(101) surface of α-cristobalite SiO2 with 4.9 Q³ silanols/nm², loss peak (mostly the O-H stretch of hydrogen-bonded OH bonded to Si) in the infrared difference spectrum (after less before, reacting groups only, field normal to the surface, 20 cm-1 line width) of the step O-HfCl3* + MeOH → O-HfCl2(OMe)* + HCl (earlier: HfCl4 binds at O-H and loses Cl as HCl), simulation cell of 1.6 nm² by r2SCAN+rVV10 (remark: not checked against measurements; the product may have lower forms) => decrease in IR intensity per cell (single-line equivalent, matched by peak height) 110 km/mol
β-Si3N4(0001) with 6.0 NH2 and 6.0 NH per nm², loss peak (mostly the antisymmetric N-H stretch of weakly hydrogen-bonded NH2 bonded to Si) in the infrared difference spectrum (after less before, reacting groups only, field normal to the surface, 20 cm-1 line width) of the step N-H* + RuCp2 → N-Ru(C5H5)* + CpH, 1.5 nm² cell by r2SCAN+rVV10 (remark: not checked against measurements; the product may have lower forms) => decrease in IR intensity per cell (single-line equivalent, matched by peak height) 4.2 km/mol